First-principles data

Compound, Method, Remark, Site-to-site jump frequency per path along the easiest direction at 25 °C [s⁻¹], Site-to-site jump frequency per path along the easiest direction at 100 °C [s⁻¹], Site-to-site jump frequency per path along the easiest direction at 250 °C [s⁻¹], Site-to-site jump frequency per path along the easiest direction at 400 °C [s⁻¹]
Mn_1 on Al(110), transition-state theory on r2SCAN+rVV10, "this method missed its lab check on barriers; the adatom is metastable, as it's lower once it enters or rearranges the surface", 1500, 120000, 1.7e+07, 2.7e+08
Sn_1 on Cu(111), transition-state theory on RPBE with r2SCAN+rVV10's prefactor, "the same calculation in r2SCAN+rVV10 missed its lab check on barriers; only a scale, as the barrier is under 3 kT", 2.1e+11, 3e+11, 4.4e+11, 5.5e+11
"Mo/Rh(111) (single Mo adatom, 0.25 ML N)", transition-state theory on r2SCAN+rVV10 with PBEsol's prefactor, not checked against measurements; the slab's magnetism may be an artefact; the added element's arrangement is assumed, 2.1e-05, 0.068, 700, 120000
isolated Co atom adsorbed on Ru(0001) covered by two pseudomorphic Rh overlayers, transition-state theory on PBEsol, not checked against measurements; the added element's arrangement is assumed, 4e+07, 3.9e+08, 5.3e+09, 2.3e+10
Pd_1 on monolayer WSe₂, transition-state theory on HSE06//r2SCAN+rVV10 with r2SCAN+rVV10's prefactor, the same calculation in r2SCAN+rVV10 missed its lab check on barriers, 6.7e+08, 4e+09, 3e+10, 9.4e+10
single Cl atom adsorbed on monolayer 1T-HfS₂, transition-state theory on r2SCAN+rVV10, "this method missed its lab check on barriers; the prefactor is assumed, and may be tenfold off", 3.7e+09, 2e+10, 1.6e+11, 5.2e+11
Al₁ on 1.5% biaxially strained (tensile) monolayer WS₂, transition-state theory on rev-vdW-DF2 with r2SCAN+rVV10's prefactor, the same calculation in r2SCAN+rVV10 missed its lab check on barriers; the program warned about an electronic state, 6.1e+09, 2.5e+10, 1.2e+11, 3e+11